DFT results

B2GP-PLYP-D3(BJ)//ωB97X-D3(BJ) predicts that gaseous NbCl5(thf) (name: pentachloro(tetrahydrofuran)niobium) (remark: not checked against measurements) has a vertical ionization energy of 10.29 eV, an adiabatic ionization energy of 9.35 eV, a vertical electron affinity of 2.31 eV, an adiabatic electron affinity of 2.69 eV and an anion vertical detachment energy of 2.87 eV.

r²SCAN predicts that InGaZnO4 (R3m) with Sc on 11.1% of the Ga sites (1.4×10²¹ cm⁻³) (crystal with Ga and Zn in separate layers, periodic array of neutral dopants, at the undoped r2SCAN lattice, site symmetry m) (remark: not checked against measurements; the cell's shape limits the site symmetry) has a mean nearest-neighbor distance of Sc of 2.028 Å, a shortest nearest-neighbor distance of Sc of 1.999 Å, a longest nearest-neighbor distance of Sc of 2.078 Å, a displacement of Sc from the lattice site of 0.03 Å and a mean nearest-neighbor distance of the replaced atom in the undoped host of 1.932 Å.

PBE0-D3(BJ)/SMD//B3LYP-D4 gives the aqueous cleavage of the Si-Si bond of Si(SiH3)3-SiH3 (a cluster model of silicon) by HF with H3O⁺ (3 further explicit waters, etchant at 1 mol/L, its parts already together, direct path with no adduct) (remark: this method missed its lab check) a Gibbs energy barrier at 25 °C (largest rise from the reactants or any minimum reached first) of 178.2 kJ/mol and a log10 of the Eyring rate per bond in s⁻¹ (25 °C, 1 mol/L of preassociated etchant) of -18.4.

HSE predicts that a •In≡As2O dangling bond with an added Cl, near the Al₂O₃/InAs(001) interface with In termination (0.5 Å deep in InAs, measured from interface 2, its cation-terminated (001) bottom face adjoining Al₂O₃) (remark: one site in one model; shallow levels aren't counted; a lower structure may be missing; includes a wider rearrangement of the stack) has a stable charge across the gap of InAs of 0.00 e.